Computed values

Compound; Space group; observed; Functional; Result
Ca2LaAl3Si3; P-62m; -; r2SCAN; calculated band gap 0.0 eV
Te11Cl2; C2; -; r2SCAN+D3; formation enthalpy -0.1 eV per atom
Hg2OCl; C2/c; density 9.31 g/cm³ (terlinguaite, X-ray); r2SCAN+rVV10; "density 9.28 g/cm³; E_coh 2.01 eV per atom"
LiTl2TaTe4; I-42m; -; r2SCAN+rVV10; total magnetic moment per atom 0.0 μB/atom
BeCo2O4; Fd-3m; -; r2SCAN, of the electrons alone; "real part of the refractive index 2.542; birefringence magnitude 0.000"
La4Mn2PdPtO12; P-1; -; r2SCAN+U; "largest atomic magnetic moment 3.91 μB; J_s 0.00 T; energy gain of the FM state over the most stable alternative spin configuration -52 meV per magnetic atom"
Zn3AsI3; Pm; -; r2SCAN; formation enthalpy -0.5 eV per atom
TlScAlF7; P-1; -; r2SCAN+rVV10; "density 4.87 g/cm³; formation energy ΔE_cp relative to the most competing phases 17 meV atom⁻¹; E_coh 5.33 eV per atom"
LiCoAs; P4/nmm; -; PBE; formation enthalpy -0.5 eV per atom
Pt2CrO6; P2_1/c; -; r2SCAN+U; volume per atom 10 A^3/atom
ZrNb3Ru4; Im-3m; -; PBE; total magnetic moment per atom 0.0 μB/atom
KAl(CO3)2; R-3c; -; r2SCAN; bulk modulus B_0 69 GPa
NbI2Br3; Pmmn; -; HSE06+D3; total magnetic moment per atom 0.0 μB/atom
AcCuS2; Pnma; -; r2SCAN; calculated band gap 0.9 eV
La3Pd3SbP2; P6_3mc; -; r2SCAN; volume per atom 23 A^3/atom
Ta3IrB3; Cmcm; -; PBE; total magnetic moment per atom 0.0 μB/atom